initially bare anatase TiO2(101), after replacing 0.9 O per nm² by 2 F each, 1.16 nm² cell by r2SCAN+rVV10 (remark: from a provisional projection) => mean ICOHP per F-Ti bond, added F with 2 Ti neighbors -3.22 eV, mean ICOBI per F–Ti bond, added F with 2 Ti neighbors 0.39